Computed values

| crystal | symmetry | theory | calculated Eg [eV] |
|---|---|---|---|
| MgCd2ZnTe4 | I-4 | DFT-HSE06 | 2.1 |
| Sc3AlO6 | R-3 | evGW0 | 7.7 |